Crystal  Space group  System  Functional  Remark  Highest optical phonon frequency at Γ [cm^-1]
NbMo  R-3m  -  DFT (PBEsol)  without LO-TO splitting  234
Th3Si2  P4/mbm  +1% biaxial strain in the (100) plane  r2SCAN meta-GGA  without LO-TO splitting  318